DFT results

Formula; Symmetry; Method; Remark; Result
Na₃CrH₇; Cm; HSE; -; calculated Eg (direct) 4.55 eV
NaGaAs; C2/m; HSE; -; "calculated Eg (direct) 0.98 eV; calculated electronic band gap Eg with SOC included 0.66 eV"
TlZn4Sb3O12; R3; r²SCAN; -; "calculated Eg (direct) 3.09 eV; calculated electronic band gap Eg with SOC included 2.49 eV"
RbRa₂Ni₂F₉; R3m; HSE; -; "calculated Eg (direct) 6.39 eV; calculated electronic band gap Eg with SOC included 6.34 eV"
CsKCeBr₆; P-31c; HSE; -; "calculated Eg (direct) 2.70 eV; calculated electronic band gap Eg with SOC included 2.57 eV"
Rb₂NpSnSe₄; P2/m; r2SCAN+rVV10; -; "calculated Eg (direct) 0.63 eV; calculated electronic band gap Eg with SOC included 0.44 eV"
HoMoO₄Cl; C2/m; HSE; 4f levels left out; calculated Eg (direct) 4.15 eV
Cs3Sr2CaF9; P-3m1; HSE; -; "calculated Eg (direct) 8.70 eV; calculated electronic band gap Eg with SOC included 8.65 eV"
manganese(II) titanate (MnTiO₃); R3c; GW (G0W0@r2SCAN); -; "calculated Eg (direct) 3.10 eV; calculated electronic band gap Eg with SOC included 3.07 eV; quasiparticle renormalization factor Z at the VBM 0.69; QP renormalization factor Z_CBM 0.70"
C₈H₁₆MnN₆O₈; P2₁/c; HSE; -; calculated Eg (direct) 4.78 eV
SrCdSbH; P3m1; r²SCAN; -; "calculated Eg (direct) 1.66 eV; calculated electronic band gap Eg with SOC included 1.35 eV"
CaY₂H₈; Immm; HSE; -; "calculated Eg (direct) 2.36 eV; calculated electronic band gap Eg with SOC included 1.31 eV"